DFT results

Within r2SCAN meta-GGA, Ca2NiPt2 (space group Immm) is found to have a nearest neighbours (Ni–Pt) of 2.52 Å and a nearest neighbours (Ca–Pt) of 2.96 Å.

Within r2SCAN meta-GGA, rhombohedral RaHfF₆ (space group R3̄m, #166) is found to have a nearest neighbours (Hf–F) of 2.00 Å and a nearest neighbours (Ra–F) of 2.85 Å.

rhombohedral Na₄DySc₃Te₈ (space group R3̄m, #166) was studied in r²SCAN+rVV10, where its nearest neighbours (Sc–Te) equals 2.95 Å, its nearest neighbours (Dy–Te) equals 3.04 Å and its nearest neighbours (Na–Te) equals 3.13 Å.

tetragonal AgIn₂Sn (space group P4/mmm, #123) was studied in r2SCAN meta-GGA, where its nearest neighbours (Ag–In) equals 3.02 Å and its nearest neighbours (Sn–Sn) equals 3.24 Å.

Within r2SCAN meta-GGA, monoclinic Zr₂CoRhSb₂ (space group Pm, #6) is found to have a nearest neighbours (Zr–Co) of 2.59 Å, a nearest neighbours (Co–Sb) of 2.62 Å and a nearest neighbours (Zr–Rh) of 2.68 Å.

Within r2SCAN meta-GGA, tetragonal Ba₂Pt₄ZnGa₃ (space group P4̄m2, #115) is found to have a nearest neighbours (Pt–Ga) of 2.56 Å, a nearest neighbours (Pt–Zn) of 2.60 Å and a nearest neighbours (Ba–Pt) of 3.42 Å.

Within r2SCAN meta-GGA, tetragonal Ti₂Sn (space group I4/mmm, #139) is found to have a nearest neighbours (Ti–Ti) of 2.84 Å and a nearest neighbours (Ti–Sn) of 2.91 Å.

hexagonal NdCuSi (space group P6₃/mmc, #194) was studied in r2SCAN meta-GGA, where its nearest neighbours (Cu–Si) equals 2.40 Å and its nearest neighbours (Nd–Cu) equals 3.15 Å.

Within r²SCAN+rVV10, orthorhombic Y₂AgTe (space group Cmcm, #63) is found to have a nearest neighbours (Ag–Ag) of 2.92 Å, a nearest neighbours (Y–Ag) of 3.06 Å and a nearest neighbours (Y–Te) of 3.06 Å.

Within r2SCAN meta-GGA, orthorhombic Ba₄Sn₃O₁₀ (space group Cmce, #64) is found to have a nearest neighbours (Sn–O) of 1.97 Å and a nearest neighbours (Ba–O) of 2.52 Å.

orthorhombic Cs₂LiVS₄ (space group Fddd, #70) was studied in r²SCAN+rVV10, where its nearest neighbours (V–S) equals 2.15 Å, its nearest neighbours (Li–S) equals 2.37 Å and its nearest neighbours (Cs–S) equals 3.51 Å.

Within r²SCAN+rVV10, monoclinic Ba₂Al₂Bi₃ (space group C2/m, #12) is found to have a nearest neighbours (Al–Bi) of 2.72 Å and a nearest neighbours (Ba–Bi) of 3.47 Å.

Within r²SCAN+U+rVV10, monoclinic KCo₂Cl₆ (space group C2/c, #15) is found to have a nearest neighbours (Co–Cl) of 2.19 Å and a nearest neighbours (K–Cl) of 3.11 Å.

rhombohedral Cs₂YZn₃F₁₂ (space group R3̄m, #166) was studied in r2SCAN meta-GGA, where its nearest neighbours (Zn–F) equals 1.94 Å, its nearest neighbours (Y–F) equals 2.18 Å and its nearest neighbours (Cs–F) equals 3.23 Å.

Within r2SCAN meta-GGA, tetragonal CuGa₃ (space group P4/mmm, #123) is found to have a nearest neighbours (Cu–Ga) of 2.61 Å and a nearest neighbours (Ga–Ga) of 2.82 Å.

monoclinic Ni₄Ge₃As₉ (space group Cm, #8) was studied in r2SCAN meta-GGA, where its nearest neighbours (Ni–As) equals 2.34 Å and its nearest neighbours (Ni–Ge) equals 2.37 Å.